DFT results

At the PET-OMAD-S (machine-learned potential) level, MoTiN2 (R3m) shows a volume of 11.7 Å³ per atom.